PET-MAD, harmonic, on a structure that the potential relaxed and DFT didn't gives LaHf3As4 (space group P63/mmc) a lowest optical phonon at Γ (negative if imaginary) by a learned potential of 19 cm⁻¹, a highest phonon at Γ without the LO shift by a learned potential of 237 cm⁻¹, a lowest phonon among the waves that double the cell (negative if imaginary) by a learned potential of 10 cm⁻¹, a most imaginary phonon (negative, or 0 if there is none) by a learned potential of 0 cm⁻¹, a top of the phonon spectrum by a learned potential of 237 cm⁻¹ and a mean phonon frequency by a learned potential of 141 cm⁻¹. r2SCAN meta-GGA predicts that orthorhombic Mn₃WN₄ (space group Pmn2₁, No. 31) has a volume of 12.7 Å³ per atom. r2SCAN+rVV10 gives orthorhombic Cu₂As (space group Amm2, No. 38) (spin polarization neglected) a density of 7.74 g/cm³, a cohesive energy of 3.68 eV/atom and a states at Fermi level of 0.37 per eV per atom. r2SCAN+rVV10 gives YRuO6Cl (space group P1) a volume of 16.8 Å³ per atom. r2SCAN+U predicts that orthorhombic tungsten(IV) oxide (space group Pbcn, No. 60) has a largest atomic moment of 1.00 μB, a magnetisation of 0.67 T and a lead of parallel spins over the best other order of 5 meV per magnetic atom. r2SCAN meta-GGA gives the (010) orthorhombic Mn₃Fe surface (space group Immm, No. 71) a surface energy of 2.08 J/m². r2SCAN+U predicts that CuSc2GaO6 (space group Ibca) has a magnetic moment of 0.00 μB per atom. r2SCAN+rVV10 gives orthorhombic ZnGa₂SiS₆ (space group Fdd2, No. 43) a volume of 20.8 Å³ per atom.